Simulation summary

| crystal | symmetry | case | functional | remark | result |
|---|---|---|---|---|---|
| HF₂⁻-mediated V–O bond scission in the V₂O₅ model cluster VO(OH)₂-OVO(OH)₂ in water | - | microsolvated by 3 extra waters, 1 mol/L etchant, metal binds the entering ligand first | r²SCAN-D4/SMD//B3LYP-D4 | this method missed its lab check; the metal has fewer neighbors than in many solids, so may react far more easily than its film; the metal may hold too few waters; ωB97M-V's barriers on metals are below measured ones; forms with a further bridge, which can be much lower, were left out | effective activation Gibbs energy at 25 °C (maximum rise above the lowest preceding minimum, reactants included) 32.5 kJ mol⁻¹; lg(k/s⁻¹) per bond from Eyring theory at 25 °C and c(etchant) = 1 mol/L 7.1 |
| AuAl₂ (purple plague) | #225 | free-standing (100) nanofilm (thickness 0.8 nm), 5-layer slab, Al-terminated on both sides | PBEsol on rescaled r²SCAN geometries | - | density of states at the Fermi level 0.650 states/(eV atom) |
| Ru(EtCp)2 adsorbed on bare θ-TaN(0001), ending in Ta | - | coverage 1.12 per nm², intact | r²SCAN+rVV10 | this method missed its lab check; the program warned about an electronic state; partly dissociated, with a bond stretched by over 18%; the surface is metastable, as it has a lower form | E_ads (negative for stable adsorption) -6.07 eV |
| ZrN (zirconium nitride) | #225 | interstitial bromine, lowest-energy site, kick-out configuration: Br on N site with the N atom ejected, Br coordinated by 4 N and 6 Zr, host N off lattice sites | r²SCAN | rough, from a coarse k-mesh | relaxation volume ΔV_rel 27.9 Å^3 |